DFT results

Formula & Symmetry & Functional & Formation energy from the elements [eV/atom] \\
\hline
ScAl2BN4 & P3m1, #156 & PET-MAD-S 1.6 (machine-learned potential) & -1.2 \\